Within r²SCAN+D3(BJ), ZrSn<sub>2</sub>S<sub>4</sub>Se<sub>2</sub> [P3m1] (+1.5% uniaxial strain along [11-20]) is found to have a lowest optical phonon at the zone centre (negative if imaginary) of 20.95 cm⁻¹.